Computed values

We ran DD-RSH-CAM on KRb3Pd2H4 in Amm2 and found that its calculated smallest direct gap is 2.660 eV.

We ran LDA on Ga3Al2N4P in Cm and found that its calculated smallest direct gap is 0.518 eV.

When LaY3Pd4O10 in Pm ((001) biaxial strain, ε = +1.2%) is calculated with PBEsol, the calculated smallest direct gap is 1.292 eV.

When Cu2ZnTiS2Se2 in Fmm2 is calculated with r2SCAN, the calculated smallest direct gap is 0.803 eV.

When Pb5Se4Te in R3m (with the lattice vectors of Hg5Se4Te) is calculated with HSE06, the calculated smallest direct gap is 0.683 eV.

When HgZnSSe in P3m1 is calculated with ωB97X, the calculated smallest direct gap is 4.991 eV.

We ran HSE06 on Mg2Zn2Se3Te in R3m and found that its calculated smallest direct gap is 1.787 eV and its hole mass (harmonic mean over directions) is 0.343 m_e.

When Pb2Sn2S3Se in R3m is calculated with HSE06, the calculated smallest direct gap is 0.248 eV.